First-principles data

single Y atom on freestanding 1H-phase MoSe2 monolayer with two Se vacancies on opposite faces at nearest sites, at its adsorption site | r²SCAN+rVV10 | Bader charge on the Y atom: 1.53 e | atomic moment of yttrium by Hirshfeld analysis: 0.25 μB | net spin magnetization: 1 μB | d_min(Y–Mo): 2.88 Å | d_min(Y–Se): 3.07 Å
cobalt (Co) (P63/mmc), decohesion at a (0001) layer of yttrium atoms substituting for cobalt, 1 Y per 4 primitive in-plane unit cells (planar density 4.78 × 10¹⁴ cm⁻²), electrically neutral cell, fracture plane between layers 1.98 Å apart, Y inside the crystal before fracture | GGA-PBEsol | Bader charge on Y: 1.17 e | d_min(Y-Co): 2.457 Å | Y site moment, m(Y): 0.32 μB | dilation normal to the plane of the sheet: 0.37 Å
bixbyite yttrium oxide, O_i–O_i center, in the q = 0 charge state | r²SCAN | atoms-in-molecules (AIM) charge of one yttrium atom 2.5 Å from the defect's center: 2.21 e | atoms-in-molecules (AIM) charge of one oxygen atom 3.2 Å from the defect's center: -1.46 e | atoms-in-molecules (AIM) charge of one yttrium atom 3.4 Å from the defect's center: 2.19 e | atoms-in-molecules (AIM) charge of one oxygen atom 3.7 Å from the defect's center: -1.45 e | 2-atom average of the O net atomic charge (Bader) at 3.8 Å from the defect center: -1.45 e | atoms-in-molecules (AIM) charge of one yttrium atom 3.8 Å from the defect's center: 2.21 e
niobium (Nb) (Im-3m), yttrium on the niobium sublattice at the γ_us configuration for (110) slip by 1/2[1-11] | r²SCAN | Q_Bader(Y), site nearest the fault plane: 1.15 e | distance between yttrium and its closest atom, for Y on the site nearest the fault plane: 2.935 Å | Q_Bader(Y), far from the fault: 1.13 e | d_NN(Y) far from the fault: 2.986 Å | defect relaxation volume away from the fault, in the bulk-like region: 9.3 Å3